Computed values

ωB97M-V/SMD//B3LYP-D4 predicts that the aqueous oxidation of the Si-Ge bond of SiH2(GeH3)-GeH3 (a cluster model of SiGe) by HO2⁻ (2 further explicit waters, etchant at 1 mol/L, multistep oxidation) (remark: this method missed its lab check) has a Gibbs free energy of the reactant complex relative to the separated reactants at 25 °C of 31.0 kJ mol⁻¹, a Gibbs free energy change at 25 °C from the separated reactants to transition state 1 (Si-O bond-forming step) of 32.5 kJ mol⁻¹, a Gibbs energy of the addition intermediate at 25 °C measured from the isolated reactants of 19.5 kJ mol⁻¹, a G_rel of TS2 (Ge–O formation, Si–Ge and O–O scission, H-transfer, 25 °C, zero at isolated reactants) of 54.0 kJ mol⁻¹ and a ΔG(separated reactants → product complex) at 25 °C of -404.6 kJ mol⁻¹.
PBE0-D3(BJ)/SMD//B3LYP-D4 gives the aqueous cleavage of the Si-N bond of the silicon oxynitride cluster model Si(OSiH3)3-NHSiH3 by HF2⁻ with NH4⁺ (3 extra explicit H2O, [preassociated etchant] = 1 M, associative mechanism) (remark: this method missed its lab check) a Gibbs free energy of the reactant complex relative to the separated reactants at 25 °C of 28.8 kJ mol⁻¹, a G(TS1) − G(separated reactants) for Si–F bond formation with H transfer at 25 °C of 58.4 kJ mol⁻¹, a relative Gibbs energy of intermediate 1 (adduct, 25 °C, separated reactants = 0) of 35.0 kJ mol⁻¹, a ΔG of TS2 vs. separated reactants (H transfer, 25 °C) of 49.2 kJ mol⁻¹, a Gibbs free energy of the second intermediate (adduct) relative to the separated reactants at 25 °C of 13.6 kJ mol⁻¹ and a Gibbs free energy of TS3 (Si-N bond cleavage) relative to the separated reactants at 25 °C of 29.1 kJ mol⁻¹.
PBE0-D3(BJ)/SMD//B3LYP-D4 predicts that neutral hydrolysis of the Hf–N bond of Hf(OH)3-NH2 (a model cluster for the oxidized hafnium nitride surface) in water (hydrolytic cleavage in neat water with 3 additional explicit waters) (remark: this method missed its lab check; includes the metal's uptake of water; the metal may hold too few waters) has a Gibbs free energy of the reactant complex relative to the separated reactants at 25 °C of -108.6 kJ mol⁻¹, a Gibbs energy of activation Δ‡G from separated reactants (hafnium–nitrogen bond cleavage, T = 25 °C) of -55.4 kJ mol⁻¹ and a ΔG(separated reactants → product complex) at 25 °C of -94.6 kJ mol⁻¹.
PBE0-D3(BJ)/SMD//B3LYP-D4 predicts that the aqueous cleavage of the Cd-S bond of Cd(OH)(H2O)2-SH (a cluster model of CdS) by OH⁻ (3 further explicit waters, etchant at 1 mol/L, hydrolysis) (remark: this method missed its lab check; includes the metal's uptake of water; the metal may hold too few waters) has a Gibbs free energy of the reactant complex relative to the separated reactants at 25 °C of -19.8 kJ mol⁻¹, a free-energy barrier from the separated reactants for Cd–O bond formation and Cd–S bond cleavage at 25 °C of 42.0 kJ mol⁻¹ and a ΔG(separated reactants → product complex) at 25 °C of 35.9 kJ mol⁻¹.
LC-ωPBE-D3(BJ)/SMD//B3LYP-D4 gives the In-O bond-breaking reaction in aqueous etching of In silicate by the F⁻ ion (cluster model In(OH)2(H2O)-OSi(OH)3) (microsolvated by 3 extra waters, 1 mol/L etchant, metal binds the entering ligand first) (remark: this method missed its lab check; includes the metal's uptake of water; the metal may hold too few waters; forms with a further bridge, which can be much lower, were left out) a Gibbs free energy of the reactant complex relative to the separated reactants at 25 °C of -10.9 kJ mol⁻¹, a Gibbs free energy change at 25 °C from the separated reactants to transition state 1 (In-F bond-forming step) of 1.9 kJ mol⁻¹, a Gibbs free energy of TS2 (2 H transfers) relative to the separated reactants at 25 °C of 1.5 kJ mol⁻¹ and a Gibbs free energy of TS3 (In-O bond cleavage) relative to the separated reactants at 25 °C of 5.3 kJ mol⁻¹.
PBE0-D3(BJ)/SMD//B3LYP-D4 predicts that the aqueous cleavage of the Hf-O bond of Hf(OH)3-OZr(OH)3 (a cluster model of doped or mixed HfO2) by F⁻ (microsolvated by 3 extra waters, 1 mol/L etchant, metal binds the entering ligand first) (remark: this method missed its lab check; includes the metal's uptake of water; the metal may hold too few waters; forms with a further bridge, which can be much lower, were left out) has a Gibbs free energy of the reactant complex relative to the separated reactants at 25 °C of -38.0 kJ mol⁻¹, a Gibbs free energy change at 25 °C from the separated reactants to transition state 1 (Hf-F bond-forming step) of -13.5 kJ mol⁻¹, a G_rel of the intermediate after coordination of a new non-water ligand to the metal and before bond cleavage (25 °C, reference: separated reactants) of -89.5 kJ mol⁻¹ and a Gibbs free energy of TS2 (Hf–O bond cleavage) relative to the separated reactants at 25 °C of -39.3 kJ mol⁻¹.
ωB97M-V/SMD//B3LYP-D4 predicts that the aqueous oxidation of the Ge-Si bond of Ge(OH)2-Si on an edge of a ten-atom cage cut from silicon and capped with H, as on a (100) face, with Si elsewhere (a cluster model of SiGe) by HO2⁻ (stepwise oxidative pathway, 1 M etchant, 3 added explicit waters) (remark: this method missed its lab check) has a Gibbs free energy of the reactant complex relative to the separated reactants at 25 °C of 1.5 kJ mol⁻¹, a Gibbs free energy change at 25 °C from the separated reactants to transition state 1 (Si-O bond-forming step) of 24.5 kJ mol⁻¹, a ΔG of the pre-cleavage intermediate measured from the separated reactants at 25 °C of -12.7 kJ mol⁻¹, a Gibbs energy of the second transition state relative to the separated reactants (Ge-O forms, Ge-Si breaks and O-O breaks, 25 °C) of 19.6 kJ/mol and a ΔG(separated reactants → product complex) at 25 °C of -426.2 kJ mol⁻¹.
LC-ωPBE-D3(BJ)/SMD//B3LYP-D4 predicts that the wet-etch step in which aqueous HF2⁻ breaks the SiH-Si dimer backbond of the H-capped Si9 cage cut from Si(100) (3 extra explicit H2O, [etchant] = 1 M, associative pathway) (remark: this method missed its lab check) has a Gibbs free energy of the reactant complex relative to the separated reactants at 25 °C of 29.1 kJ mol⁻¹, a Gibbs free energy of the first transition state (Si-F bond formation and 2 H transfers) relative to the separated reactants at 25 °C of 82.5 kJ mol⁻¹, a Gibbs energy of the addition intermediate at 25 °C measured from the isolated reactants of 70.7 kJ mol⁻¹, a TS2 free energy referenced to the infinitely separated reactants (Si–Si bond rupture and H transfer, 25 °C) of 124.3 kJ mol⁻¹ and a ΔG(separated reactants → product complex) at 25 °C of -32.7 kJ mol⁻¹.
ωB97M-V/SMD//B3LYP-D4 gives the aqueous cleavage of the Si-O bond of Si(OH)2-O in the ring Si(OH)2O(SiH2O)2 (a cluster model of strained SiO2) by H3PO4 with H3O⁺ (3 extra explicit H2O, [preassociated etchant] = 1 M, associative mechanism) (remark: this method missed its lab check) a Gibbs free energy of the reactant complex relative to the separated reactants at 25 °C of 31.1 kJ mol⁻¹, a Gibbs free energy change at 25 °C from the separated reactants to transition state 1 (Si-O bond-forming step) of 62.4 kJ mol⁻¹, a relative Gibbs energy of intermediate 1 (adduct, 25 °C, separated reactants = 0) of 53.8 kJ mol⁻¹, a Gibbs free energy of TS2 (2 H transfers) relative to the separated reactants at 25 °C of 69.9 kJ mol⁻¹, a Gibbs free energy of the second intermediate (adduct) relative to the separated reactants at 25 °C of 57.9 kJ mol⁻¹ and a ΔG(separated reactants → TS3, 25 °C) for Si–O cleavage coupled with 2 H transfers of 71.6 kJ mol⁻¹.
ωB97M-V/C-PCM//B3LYP-D4 predicts that Sn–O bond rupture of the Sn(OH)3–OIn(OH)2(H2O) cluster by water-solvated HF2⁻ (model for oxides of In, Ga, Zn or Sn, as in IGZO or ITO) (microsolvated by 3 extra waters, 1 mol/L etchant, metal binds the entering ligand first) (remark: this method missed its lab check; includes the metal's uptake of water; the metal may hold too few waters; forms with a further bridge, which can be much lower, were left out) has a Gibbs free energy of the reactant complex relative to the separated reactants at 25 °C of -103.5 kJ mol⁻¹, a Gibbs free energy change at 25 °C from the separated reactants to transition state 1 (Sn-F bond-forming step) of -76.0 kJ mol⁻¹, a free-energy difference at 25 °C (first intermediate, with the bond intact and a non-water entering group attached to the metal, minus separated reactants) of -146.5 kJ mol⁻¹, a free energy of the second transition state (formation of the Sn–F bond) relative to the isolated reactants at 25 °C of -103.7 kJ mol⁻¹ and a second-intermediate free energy referenced to the free reactants (bond not yet broken, entering group other than water bonded to the metal, 25 °C) of -171.7 kJ mol⁻¹.
PBE0-D3(BJ)/SMD//B3LYP-D4 predicts that the aqueous-phase oxidation of GeH(SiH3)(OH)-SiH3 at its Ge-Si bond by a peracetic acid/HF mixture (SiGe cluster model) (3 extra explicit H2O, preassociated etchant at 1 mol/L, multistep oxidation) (remark: this method missed its lab check) has a Gibbs free energy of the reactant complex relative to the separated reactants at 25 °C of 17.0 kJ mol⁻¹, a Gibbs free energy of the first transition state (Si-O bond formation and 3 H transfers) relative to the separated reactants at 25 °C of 60.7 kJ mol⁻¹, a ΔG of the pre-cleavage intermediate measured from the separated reactants at 25 °C of 57.3 kJ mol⁻¹, a Gibbs energy of the second transition state relative to the separated reactants (Ge-O forms, Ge-Si breaks, O-O breaks and 3 H transfers, 25 °C) of 66.3 kJ/mol and a ΔG(separated reactants → product complex) at 25 °C of -420.2 kJ mol⁻¹.
ωB97M-V/SMD//B3LYP-D4 gives the aqueous cleavage of the Si-O bond of Si(OH)3-OPO(OH)2 (a cluster model of phosphosilicate glass) by HF with H3PO4 (3 extra explicit H2O, [preassociated etchant] = 1 M, associative mechanism) (remark: this method missed its lab check) a Gibbs free energy of the reactant complex relative to the separated reactants at 25 °C of -5.4 kJ mol⁻¹, a Gibbs free energy of the first transition state (Si-F bond formation and 2 H transfers) relative to the separated reactants at 25 °C of 38.1 kJ mol⁻¹, a Gibbs energy of the addition intermediate at 25 °C measured from the isolated reactants of -7.0 kJ mol⁻¹, a Gibbs free energy of TS2 (Si–O bond cleavage) relative to the separated reactants at 25 °C of -2.5 kJ mol⁻¹ and a ΔG(separated reactants → product complex) at 25 °C of -25.2 kJ mol⁻¹.
LC-ωPBE-D3(BJ)/SMD//B3LYP-D4 gives In-O bond breaking by H2O2(aq), without O-O scission, in In2O3 modeled as an InF2(H2O)-OIn(OH)2(H2O) cluster (microsolvated by 3 extra waters, 1 mol/L etchant, metal binds the entering ligand first) (remark: this method missed its lab check; includes the metal's uptake of water; the metal may hold too few waters; forms with a further bridge, which can be much lower, were left out) a Gibbs free energy of the reactant complex relative to the separated reactants at 25 °C of -59.3 kJ mol⁻¹, a Gibbs free energy change at 25 °C from the separated reactants to transition state 1 (In-O bond-forming step) of -33.9 kJ mol⁻¹, a free-energy difference at 25 °C (first intermediate, with the bond intact and a non-water entering group attached to the metal, minus separated reactants) of -55.4 kJ mol⁻¹, a second-intermediate free energy referenced to the free reactants (bond not yet broken, entering group other than water bonded to the metal, 25 °C) of -53.7 kJ mol⁻¹ and a ΔG(separated reactants → product complex) at 25 °C of -33.6 kJ mol⁻¹.
r2SCAN-D4/SMD//B3LYP-D4 gives the aqueous cleavage of the Zr-O bond of Zr(OSiH3)2(OH)-OSiH3 (a cluster model of a silicate of Zr) by HF with H3O⁺ (3 further explicit waters, etchant at 1 mol/L, its parts already together, a path on which the metal first binds the new group) (remark: this method missed its lab check; includes the metal's uptake of water; the metal may hold too few waters; forms with a further bridge, which can be much lower, were left out) a Gibbs free energy of the reactant complex relative to the separated reactants at 25 °C of -54.5 kJ mol⁻¹, a Gibbs free energy change at 25 °C from the separated reactants to transition state 1 (Zr-F bond-forming step) of -20.2 kJ mol⁻¹, a free-energy difference at 25 °C (first intermediate, with the bond intact and a non-water entering group attached to the metal, minus separated reactants) of -27.8 kJ mol⁻¹, a Gibbs free energy of TS2 (2 H transfers) relative to the separated reactants at 25 °C of -25.9 kJ mol⁻¹, a second-intermediate free energy referenced to the free reactants (bond not yet broken, entering group other than water bonded to the metal, 25 °C) of -69.1 kJ mol⁻¹ and a ΔG of INT3 vs. separated reactants (bond intact, new ligand other than H2O on the metal, 25 °C) of -67.1 kJ mol⁻¹.
LC-ωPBE-D3(BJ)/SMD//B3LYP-D4 gives the aqueous cleavage of the Si-Si bond of SiH2-Si on an edge of a ten-atom cage cut from silicon and capped with H, as on a (100) face (a cluster model of silicon) by water (helped by H3PO4) (3 further explicit waters, etchant at 1 mol/L, direct path with no adduct) (remark: this method missed its lab check) a Gibbs free energy of the reactant complex relative to the separated reactants at 25 °C of 33.6 kJ mol⁻¹, a ΔG_TS1 relative to infinitely separated reactants (Si-O made, Si-Si broken, 2 H transferred), 25 °C of 137.1 kJ mol⁻¹, a G(intermediate) − G(separated reactants) at 25 °C (bond broken, new group on the center) of 131.1 kJ mol⁻¹, a Gibbs free energy of TS2 (2 H transfers) relative to the separated reactants at 25 °C of 139.9 kJ mol⁻¹ and a ΔG(separated reactants → product complex) at 25 °C of -6.8 kJ mol⁻¹.
ωB97M-V/C-PCM//B3LYP-D4 predicts that H3O⁺-assisted hydrolysis of SiF3–OSi(OH)3 (a cluster mimicking SiO2) at the Si–O bond in water (etchant at 1 mol/L, no additional explicit waters, associative path) (remark: this method missed its lab check; with so few waters the separated reactants lie too high, so the etchant seems too reactive) has a Gibbs free energy of the reactant complex relative to the separated reactants at 25 °C of 2.1 kJ mol⁻¹, a G(TS1) − G(separated reactants) for Si–O bond formation with H transfer at 25 °C of 89.9 kJ mol⁻¹, a Gibbs energy of the addition intermediate at 25 °C measured from the isolated reactants of 55.5 kJ mol⁻¹, a ΔG(TS2, Si–O cleavage + H transfer) vs. separated reactants at 25 °C of 62.4 kJ mol⁻¹ and a ΔG(separated reactants → product complex) at 25 °C of 37.8 kJ mol⁻¹.
PBE0-D3(BJ)/SMD//B3LYP-D4 predicts that the aqueous cleavage of the Si-O bond of Si(OH)3-OGe(OH)3 (a cluster model of SiGe's oxide) by HO2⁻ (keeping its O-O bond) (3 extra explicit H2O, [etchant] = 1 M, associative pathway) (remark: this method missed its lab check) has a Gibbs free energy of the reactant complex relative to the separated reactants at 25 °C of -25.1 kJ mol⁻¹, a Gibbs free energy change at 25 °C from the separated reactants to transition state 1 (Si-O bond-forming step) of 17.8 kJ mol⁻¹, a Gibbs energy of the addition intermediate at 25 °C measured from the isolated reactants of 2.7 kJ mol⁻¹, a Gibbs free energy of TS2 (Si–O bond cleavage) relative to the separated reactants at 25 °C of 33.9 kJ mol⁻¹ and a ΔG(separated reactants → product complex) at 25 °C of -10.6 kJ mol⁻¹.
ωB97M-V/C-PCM//B3LYP-D4 predicts that H3O⁺-assisted hydrolysis of Hf(OH)F2–OHf(OH)3 (a cluster mimicking HfO2) at the Hf–O bond in water (3 extra explicit H2O, [etchant] = 1 M, hydrolysis pathway) (remark: this method missed its lab check; includes the metal's uptake of water; the metal may hold too few waters; forms with a further bridge, which can be much lower, were left out) has a Gibbs free energy of the reactant complex relative to the separated reactants at 25 °C of -192.5 kJ mol⁻¹, a Gibbs energy of activation Δ‡G from separated reactants (hafnium–oxygen bond cleavage, T = 25 °C) of -118.8 kJ mol⁻¹ and a ΔG(separated reactants → product complex) at 25 °C of -145.3 kJ mol⁻¹.
ωB97M-V/SMD//B3LYP-D4 predicts that aqueous-phase Si–H bond scission in SiH3-H by water (aided by NH3) (3 extra explicit H2O, [etchant] = 1 M, associative pathway) (remark: this method missed its lab check) has a Gibbs free energy of the reactant complex relative to the separated reactants at 25 °C of 26.8 kJ mol⁻¹, a G(TS1) − G(separated reactants) for Si–O bond formation with H transfer at 25 °C of 75.7 kJ mol⁻¹, a relative Gibbs energy of intermediate 1 (adduct, 25 °C, separated reactants = 0) of 70.2 kJ mol⁻¹, a ΔG(separated reactants → Int2) at 25 °C, with the bond cleaved and a new substituent on the central atom of 81.7 kJ mol⁻¹ and a ΔG(separated reactants → product complex) at 25 °C of -33.5 kJ mol⁻¹.
PBE0-D3(BJ)/SMD//B3LYP-D4 predicts that the wet chemical oxidation of the Si-Si bond in silicon (cluster model SiF3-SiH3) by aqueous ClO⁻ (stepwise oxidative pathway, 1 M etchant, 3 added explicit waters) (remark: this method missed its lab check) has a Gibbs free energy of the reactant complex relative to the separated reactants at 25 °C of 42.1 kJ mol⁻¹, a Gibbs energy of the addition intermediate at 25 °C measured from the isolated reactants of -19.7 kJ mol⁻¹, a Gibbs energy of the second transition state relative to the separated reactants (2 Si-O bonds form, Si-Si breaks, O-Cl breaks and 2 H transfers, 25 °C) of 37.6 kJ/mol and a ΔG(separated reactants → product complex) at 25 °C of -482.2 kJ mol⁻¹.
PBE0-D3(BJ)/SMD//B3LYP-D4 gives H3O⁺-assisted hydrolysis of AlCl2(H2O)–NHAl(OH)2(H2O) (a cluster mimicking AlN) at the Al–N bond in water (3 extra explicit H2O, [etchant] = 1 M, hydrolysis pathway) (remark: this method missed its lab check; includes the metal's uptake of water; the metal may hold too few waters; forms with a further bridge, which can be much lower, were left out) a Gibbs free energy of the reactant complex relative to the separated reactants at 25 °C of -17.5 kJ mol⁻¹, a Gibbs energy of activation Δ‡G from separated reactants (aluminum–nitrogen bond cleavage, T = 25 °C) of 37.8 kJ mol⁻¹ and a ΔG(separated reactants → product complex) at 25 °C of -75.4 kJ mol⁻¹.
PBE0-D3(BJ)/SMD//B3LYP-D4 predicts that the aqueous cleavage of the Ti-N bond of Ti(OOH)(OH)2-NHTi(OH)3 (a cluster model of titanium nitride in peroxide) by HCl (route starting with metal binding of the new group, in 1 M pre-associated etchant with 3 extra explicit solvent waters) (remark: this method missed its lab check; includes the metal's uptake of water; the metal may hold too few waters; forms with a further bridge, which can be much lower, were left out) has a Gibbs free energy of the reactant complex relative to the separated reactants at 25 °C of -43.8 kJ mol⁻¹, a Gibbs free energy change at 25 °C from the separated reactants to transition state 1 (Ti-Cl bond-forming step) of -10.9 kJ mol⁻¹, a G_rel of the intermediate after coordination of a new non-water ligand to the metal and before bond cleavage (25 °C, reference: separated reactants) of -11.9 kJ mol⁻¹ and a ΔG(separated reactants → product complex) at 25 °C of -104.4 kJ mol⁻¹.
LC-ωPBE-D3(BJ)/SMD//B3LYP-D4 gives the aqueous oxidation of the Si-H bond of Si(SiH3)F2-H (a cluster model of silicon) by H2O2 with F⁻ (3 further explicit waters, etchant at 1 mol/L, its parts already together, multistep oxidation) (remark: this method missed its lab check) a Gibbs free energy of the reactant complex relative to the separated reactants at 25 °C of 18.8 kJ mol⁻¹, a G(TS1) − G(separated reactants) for Si–O bond formation with H transfer at 25 °C of 25.0 kJ mol⁻¹, a Gibbs energy of the addition intermediate at 25 °C measured from the isolated reactants of 5.7 kJ mol⁻¹, a Gibbs energy of the second transition state relative to the separated reactants (Si-F forms, H-O forms, Si-H breaks, O-O breaks and H transfer, 25 °C) of 82.5 kJ/mol and a ΔG(separated reactants → product complex) at 25 °C of -469.7 kJ mol⁻¹.
LC-ωPBE-D3(BJ)/SMD//B3LYP-D4 gives the aqueous cleavage of the Si-N bond of Si(NH2)2-NH in the ring Si(NH2)2NH(SiH2NH)3 (a cluster model of silicon nitride) by acid hydrolysis with H3O⁺ (3 further explicit waters, etchant at 1 mol/L, associative path) (remark: this method missed its lab check) a Gibbs free energy of the reactant complex relative to the separated reactants at 25 °C of -18.6 kJ mol⁻¹, a Gibbs free energy change at 25 °C from the separated reactants to transition state 1 (Si-O bond-forming step) of -0.8 kJ mol⁻¹, a relative Gibbs energy of intermediate 1 (adduct, 25 °C, separated reactants = 0) of -15.1 kJ mol⁻¹, a ΔG of TS2 vs. separated reactants (H transfer, 25 °C) of -13.3 kJ mol⁻¹, a Gibbs free energy of the second intermediate (adduct) relative to the separated reactants at 25 °C of -21.2 kJ mol⁻¹ and a free energy at 25 °C of the third activated complex (2 hydrogen transfers) with the separated reactants taken as zero of -1.0 kJ mol⁻¹.
ωB97M-V/SMD//B3LYP-D4 gives HF attack on an AlCl2(H2O)-OAl(OH)2(H2O) cluster representing Al2O3 with Al–O bond rupture in aqueous medium (microsolvated by 3 extra waters, 1 mol/L etchant, metal binds the entering ligand first) (remark: this method missed its lab check; includes the metal's uptake of water; the metal may hold too few waters; forms with a further bridge, which can be much lower, were left out) a Gibbs free energy of the reactant complex relative to the separated reactants at 25 °C of -41.1 kJ mol⁻¹, a Gibbs free energy change at 25 °C from the separated reactants to transition state 1 (Al-F bond-forming step) of -3.2 kJ mol⁻¹, a G_rel of the intermediate after coordination of a new non-water ligand to the metal and before bond cleavage (25 °C, reference: separated reactants) of -58.5 kJ mol⁻¹, a Gibbs free energy of TS2 (Al–O bond cleavage) relative to the separated reactants at 25 °C of -22.4 kJ mol⁻¹ and a ΔG(separated reactants → product complex) at 25 °C of -47.4 kJ mol⁻¹.
ωB97M-V/SMD//B3LYP-D4 predicts that neutral hydrolysis of the Ti–N bond of TiF3-NHTi(OH)3 (a model cluster for the oxidized titanium nitride surface) in water (hydrolytic cleavage in neat water with 3 additional explicit waters) (remark: this method missed its lab check; includes the metal's uptake of water; the metal may hold too few waters; forms with a further bridge, which can be much lower, were left out) has a Gibbs free energy of the reactant complex relative to the separated reactants at 25 °C of -87.0 kJ mol⁻¹, a Gibbs energy of activation Δ‡G from separated reactants (titanium–nitrogen bond cleavage, T = 25 °C) of -56.6 kJ mol⁻¹ and a ΔG(separated reactants → product complex) at 25 °C of -142.6 kJ mol⁻¹.
ωB97M-V/C-PCM//B3LYP-D4 predicts that HF2⁻-induced rupture of the Ge–Ge bond in the model germanium cluster Ge(OH)3-GeH3 in water with NH4⁺ present (3 extra explicit H2O, [preassociated etchant] = 1 M, associative mechanism) (remark: this method missed its lab check) has a Gibbs free energy of the reactant complex relative to the separated reactants at 25 °C of 32.4 kJ mol⁻¹, a G(TS1) − G(separated reactants) for Ge–F bond formation with H transfer at 25 °C of 47.2 kJ mol⁻¹, a relative Gibbs energy of intermediate 1 (adduct, 25 °C, separated reactants = 0) of 23.9 kJ mol⁻¹, a free energy of the second transition state (Ge–Ge bond breaking) with respect to the isolated reactants at 25 °C of 137.3 kJ mol⁻¹, a ΔG(separated reactants → Int2) at 25 °C, with the bond cleaved and a new substituent on the central atom of 133.5 kJ mol⁻¹ and a ΔG‡ for H transfer via TS3 measured from the separated reactants at 25 °C of 139.4 kJ mol⁻¹.
ωB97M-V/C-PCM//B3LYP-D4 predicts that the wet-etch step in which HF2⁻(aq) cleaves the Si-Si bond of SiF3-SiF3 (cluster model of Si) (3 extra explicit H2O, [etchant] = 1 M, associative pathway) (remark: this method missed its lab check) has a Gibbs free energy of the reactant complex relative to the separated reactants at 25 °C of -22.3 kJ mol⁻¹, a relative Gibbs energy of intermediate 1 (adduct, 25 °C, separated reactants = 0) of -55.0 kJ mol⁻¹, a ΔG‡ of TS2 measured from the separated reactants at 25 °C (Si–F formation with 2 H transfers) of -54.3 kJ mol⁻¹, a Gibbs free energy of the second intermediate (adduct) relative to the separated reactants at 25 °C of -66.4 kJ mol⁻¹, a Gibbs energy of the third transition state relative to the separated reactants, Si-Si breaks, 25 °C of -33.5 kJ mol⁻¹ and a ΔG(INT3) vs. separated reactants (bond broken, new group on the center, 25 °C) of -46.4 kJ mol⁻¹.
PBE0-D3(BJ)/SMD//B3LYP-D4 gives Si–N scission by OH⁻(aq) at Si(NH2)2-NH in cyclo-Si(NH2)2NH(SiH2NH)3 (Si3N4 cluster model) (3 extra explicit H2O, [etchant] = 1 M, associative pathway) (remark: this method missed its lab check) a Gibbs free energy of the reactant complex relative to the separated reactants at 25 °C of 25.0 kJ mol⁻¹, a Gibbs free energy change at 25 °C from the separated reactants to transition state 1 (Si-O bond-forming step) of 64.6 kJ mol⁻¹, a Gibbs energy of the addition intermediate at 25 °C measured from the isolated reactants of 31.3 kJ mol⁻¹, a ΔG(TS2, Si–N cleavage + H transfer) vs. separated reactants at 25 °C of 69.0 kJ mol⁻¹ and a ΔG(separated reactants → product complex) at 25 °C of -23.4 kJ mol⁻¹.
LC-ωPBE-D3(BJ)/SMD//B3LYP-D4 predicts that H2O, assisted by H3PO4, cleaving the Si-Si bond of SiF2-Si in water on an edge of a ten-atom silicon cluster capped with H modelling a (100) surface (3 extra explicit H2O, [etchant] = 1 M, associative pathway) (remark: this method missed its lab check) has a Gibbs free energy of the reactant complex relative to the separated reactants at 25 °C of 18.1 kJ mol⁻¹, a Gibbs free energy of the first transition state (Si-O bond formation and 2 H transfers) relative to the separated reactants at 25 °C of 56.3 kJ mol⁻¹, a Gibbs energy of the addition intermediate at 25 °C measured from the isolated reactants of 32.2 kJ mol⁻¹, a G(TS2) − G(separated reactants) for Si–Si breaking with 2 H transfers at 25 °C of 94.2 kJ mol⁻¹ and a ΔG(separated reactants → product complex) at 25 °C of -58.2 kJ mol⁻¹.
LC-ωPBE-D3(BJ)/SMD//B3LYP-D4 predicts that the rupture of the Si–Si bond in SiH(SiH3)(OH)-SiH3 (a cluster representing silicon) by hydrolysis in aqueous medium with NH3 as promoter (3 extra explicit H2O, [etchant] = 1 M, associative pathway) (remark: this method missed its lab check) has a Gibbs free energy of the reactant complex relative to the separated reactants at 25 °C of 17.0 kJ mol⁻¹, a G(TS1) − G(separated reactants) for Si–O bond formation with H transfer at 25 °C of 43.0 kJ mol⁻¹, a relative Gibbs energy of intermediate 1 (adduct, 25 °C, separated reactants = 0) of 38.5 kJ mol⁻¹, a free energy of the second transition state (Si–Si bond breaking) with respect to the isolated reactants at 25 °C of 66.2 kJ mol⁻¹, a ΔG(separated reactants → Int2) at 25 °C, with the bond cleaved and a new substituent on the central atom of 47.8 kJ mol⁻¹ and a ΔG‡ for H transfer via TS3 measured from the separated reactants at 25 °C of 48.7 kJ mol⁻¹.
ωB97M-V/SMD//B3LYP-D4 predicts that the Si-N bond-breaking reaction in wet etching of silicon nitride by aqueous F⁻ (cluster model Si(NH2)3-NH2) (with 1 more explicit water and 1 M etchant, adduct-forming associative path) (remark: this method missed its lab check; with so few waters the separated reactants lie too high, so the etchant seems too reactive) has a Gibbs free energy of the reactant complex relative to the separated reactants at 25 °C of 19.3 kJ mol⁻¹, a Gibbs free energy change at 25 °C from the separated reactants to transition state 1 (Si-F bond-forming step) of 46.5 kJ mol⁻¹, a relative Gibbs energy of intermediate 1 (adduct, 25 °C, separated reactants = 0) of 27.6 kJ mol⁻¹, a ΔG of TS2 vs. separated reactants (H transfer, 25 °C) of 30.3 kJ mol⁻¹, a Gibbs free energy of the second intermediate (adduct) relative to the separated reactants at 25 °C of 27.2 kJ mol⁻¹ and a Gibbs free energy of TS3 (Si-N bond cleavage) relative to the separated reactants at 25 °C of 54.5 kJ mol⁻¹.